{"compound": "GaCr₃V₄", "space_group": "P4/mmm", "system": "neutral Cr antisite on the Ga site, 32-atom cell, from the pure elements", "method": "HSE06 hybrid DFT", "remark": "doubtful: it includes the strain energy of another functional's geometry", "formation enthalpy [eV]": 2.04}